## Ag (silver) (Fm3̄m, cubic), H interstitial at the 1/2⟨110⟩ edge dislocation, b = 1/2⟨110⟩, ξ ∥ ⟨112⟩, (111) glide plane, defect repeated periodically every 9.9 Å along the line
RPBE on PBEsol geometries results
remark: the same calculation in r2SCAN missed its lab check
segregation energy to the dislocation, sign chosen so that positive means attraction: 0.07 eV